Calculated properties

corundum-type diindium trioxide, (0001) in-plane biaxial strain of -1.5% by GGA-PBEsol -> total energy per atom referenced to zero strain 5.972 meV/atom, average in-plane normal stress (+ tensile, − compressive) -4.733 GPa
trigonal Ag1 Li1 [P3m1, trigonal], uniaxially strained by +3% along [11-20], zero transverse strain by WC (remark: doubtful) -> total energy per atom referenced to zero strain 2.844 meV/atom
wurtzite gallium mononitride [P6₃mc, hexagonal], (0001) in-plane biaxial strain of +1.5% by r²SCAN -> total energy per atom referenced to zero strain 7.207 meV/atom, average in-plane normal stress (+ tensile, − compressive) 6.581 GPa
monoclinic Cr1 O2 Pd1 [C2/m, monoclinic], ε_[010] = +1.5%, uniaxial by PET-OMat-S (machine-learned potential) (remark: doubtful: it relaxed to a cell whose proportions differ from the given one's by over 8%) -> total energy per atom referenced to zero strain 1.471 meV/atom, uniaxial stress (+ tensile, − compressive) 2.633 GPa